formula; symmetry; method; result
cubic TiS2; -; DFT (r2SCAN); "n(Ti 3d) per atom summed over filled states 2.6; n(S 3p) per atom summed over filled states 4.5; sulfur 3p band centre (filled states only, Fermi level at zero) -2.87 eV"
hexagonal Ti6ZnSb2; #189; DFT (r2SCAN); "n(Ti 3d) per atom summed over filled states 3.0; titanium 3d band centre (filled states only, Fermi level at zero) -1.25 eV; n(Zn 3d) per atom summed over filled states 9.9; zinc 3d band centre (filled states only, Fermi level at zero) -7.28 eV; n(Sb 5s) per atom summed over filled states 1.5; antimony 5s band centre (filled states only, Fermi level at zero) -10.37 eV"
tetragonal InGaSn5; #123; DFT (r2SCAN); "n(In 5s) per atom summed over filled states 1.5; indium 5s band centre (filled states only, Fermi level at zero) -4.38 eV; n(In 5p) per atom summed over filled states 1.6; indium 5p band centre (filled states only, Fermi level at zero) -4.30 eV; n(Ga 4s) per atom summed over filled states 1.3; gallium 4s band centre (filled states only, Fermi level at zero) -5.92 eV"
orthorhombic Mg8RuSn2; #71; DFT (r2SCAN); "n(Ru 4d) per atom summed over filled states 8.3; ruthenium 4d band centre (filled states only, Fermi level at zero) -1.44 eV; n(Sn 5s) per atom summed over filled states 1.8; tin 5s band centre (filled states only, Fermi level at zero) -7.60 eV; n(Sn 5p) per atom summed over filled states 4.4; tin 5p band centre (filled states only, Fermi level at zero) -2.65 eV"